Simulation summary

- Ga4Se3 (Pnnm), temperature: 300, bands: hse06, carriers: holes, doping: 19: strained cells' stresses (r2SCAN+rVV10) longitudinal (P-wave) modulus fed into AMSET 72 GPa
- Ag2Ga2Se3S (C2): strained cells' stresses (r2SCAN) longitudinal (P-wave) modulus fed into AMSET 76 GPa
- Ag2CdGeTe4 (Pc), temperature: 600, bands: hse06, carriers: holes, doping: 19: strained cells' stresses (r2SCAN) longitudinal (P-wave) modulus fed into AMSET 61 GPa
- NaInSn2 (P212121): strained cells' stresses (r2SCAN+rVV10) longitudinal (P-wave) modulus fed into AMSET 64 GPa
- silicon monoselenide (Cmc2<sub>1</sub>, no. 36): strained cells' stresses (r2SCAN) longitudinal (P-wave) modulus fed into AMSET 43 GPa
- O<sub>8</sub>ScSe<sub>2</sub>V (P2<sub>1</sub>/c, no. 14), temperature: 900, carriers: electrons, doping: 19: r2SCAN longitudinal (P-wave) modulus fed into AMSET 79 GPa
- AgInSe<sub>4</sub>Sn (I-4, no. 82): strained cells' stresses (r2SCAN+rVV10) longitudinal (P-wave) modulus fed into AMSET 53 GPa
- Al<sub>4</sub>AsBi<sub>3</sub> (P-43m, no. 215): strained cells' stresses (r2SCAN+rVV10) longitudinal (P-wave) modulus fed into AMSET 91 GPa